r2SCAN gives double perovskite Sr2MgOsO6 a max. atomic moment of 0.91 Bohr magnetons, a magnetization of 0.19 T, a magnitude of the spin polarization at the Fermi level of 100 % and an energy of the lowest non-ferromagnetic order relative to the ferromagnetic state of 33 meV per magnetic atom.

r²SCAN+U gives ZnMnTi2O6 (10-17) in R3 a surface energy per unit area of 0.95 J/m^2.

r²SCAN+U gives Cu2O3 in R-3c (remark: without scattering by spins) a κL along a at room temperature (BTE, r2SCAN+U) of 30.66 W m-1 K-1, a b-axis lattice thermal conductivity κl at room temperature from Boltzmann transport theory at the r²SCAN+U level of 30.66 W m-1 K-1, a c-axis lattice thermal conductivity at room temperature from the Boltzmann transport equation with r2SCAN+U of 35.28 W m-1 K-1, a largest principal value of the r2SCAN+U BTE lattice thermal conductivity tensor at room temperature of 35.28 W m-1 K-1 and a directionally averaged isotopically pure lattice thermal conductivity κ_lat at room temperature from the Boltzmann transport equation with r²SCAN+U of 32.75 W m-1 K-1.

HSE06 gives CdBeSe2 in I-42d a calculated electronic band gap of 2.78 eV.

r2SCAN gives orthorhombic ZnSnN2 (121) in Pna21 (remark: may be polar) a surface energy per unit area of 1.71 J/m^2.

HSE06 gives Sr2Bi4Ti5O18 in P1 a formation energy per atom of -2.52 eV/atom.

r2SCAN predicts that SrCa2Zn4 in Immm has a bandwidth of hyperbolic dispersion of 0.00 eV, a CIELAB chroma of 4, a perceptual lightness L* of 87.5, an a* value of 3, a CIELAB yellow-blue coordinate b* of 3 and a lowest principal plasma energy of 4.21 eV.

r2SCAN predicts that PbTaS2 in P63/mmc has a magnetization M of 0.00 μB/atom.

HSE06 with spin-orbit coupling gives wurtzite CdTe a Rashba-like share of the spin pattern at the bottom of the conduction band (HSE06 hybrid functional) of 100 %, a proportion of conduction band edge spin polarization along one axis, HSE06 hybrid functional of 50 %, an overall proportion of CBM spin polarization along one axis from HSE06 of 50 %, a HSE06 VBM valley splitting of 0.000 meV and a direct–fundamental bandgap difference ΔEg in HSE06 with SOC of 0.00 eV.

r2SCAN gives MgB4 in Pnma an electronic contribution to the dielectric constant from r2SCAN of 10.52.

r²SCAN+rVV10 gives Pd13Ge2 (1-21) in P-1 a work function φ of 5.09 eV.

r2SCAN gives Sr5Hg2 in C2/c a magnetization M of 0.20 μB/atom.

mBJ gives Ag2HgGeTeSe3 in Cm a calculated TB-mBJ bandgap of 0.41 eV.

HSE06 predicts that α-Bi2O2(SeO3) in Aem2 has a calculated electronic band gap of 4.22 eV.

r²SCAN+DMFT at 600 K with no U on the anions gives GaVO3 in R-3 a DMFT absorption onset (α = 5 μm⁻¹) in the insulating state of 1.0 eV, a DMFT-calculated solar absorptivity at a film thickness of 200 nm of 58.8 %, a DMFT absorption coefficient at 633 nm of 4.3 per μm and a DMFT reflectance at 633 nm of 15 %.

r2SCAN gives Ti3Os2Zn in P4/mmm a B0 of 203 GPa.

r²SCAN+DMFT at 600 K with a fixed double counting, paramagnetic, with an assumed rate for phonons predicts that MnFeP2 in Pmc21 has a DMFT resistivity at 600 K of 170 μΩ-cm.

r2SCAN gives the (111) surface of SrAg8Al4 in I4/mmm a surface energy per unit area of 0.99 J/m^2.

r²SCAN+U with independent particles and r²SCAN+U's gap, where absorption reaches 1 per μm gives Sr3Cr2O7 in I4/mmm (remark: 0.40 eV above the gap) an absorption onset (α = 1 μm⁻¹) of 1.07 eV.

r²SCAN+rVV10 gives the (14-50) surface of S in R-3 a surface energy per unit area of 0.19 J/m^2.

r²SCAN+rVV10 predicts that NaH3Se2O6 in P21/c has a V/N of 11.4 Å3/atom.

r2SCAN gives Mg2SnSiP4 in I-4 a r2SCAN-BTE κl ∥ a at room temperature of 17.06 W m-1 K-1, a r2SCAN lattice thermal conductivity κL in the b direction at room temperature from the phonon Boltzmann equation of 17.06 W m-1 K-1, a lattice thermal conductivity along the c axis at room temperature (BTE, r2SCAN) of 16.59 W m-1 K-1, a mean free path above which phonons carry half of the heat at room temperature (Boltzmann transport, r²SCAN) of 224.8 nm, an isotopically pure average lattice thermal conductivity at room temperature (r2SCAN, BTE) of 17.73 W m-1 K-1 and a relative weight of four-phonon processes in the scattering of heat-conducting phonons at room temperature (r2SCAN Boltzmann transport) of 6.0 %.

HSE06 predicts that beta-Ca3Al2N4 has a calculated electronic band gap of 3.76 eV.

r2SCAN predicts that Cr5B2P in I4/mcm has a shear modulus of 163 GPa and an E-modulus of 373 GPa.